r²SCAN+rVV10 run on O dangling bond backed by one Al near the amorphous Al2O3/monolayer MoS2 interface, d_int = 0.3 Å (in a-Al2O3, from interface #2) (remark: one site in one model; a metastable level in HSE06; includes a wider rearrangement of the stack; the carrier is trapped on other atoms nearby; not converged with the cell's size; the same calculation in HSE06 missed its lab check) finished: defect level (+1/0) above the valence band edge of monolayer MoS2 = 1.39 eV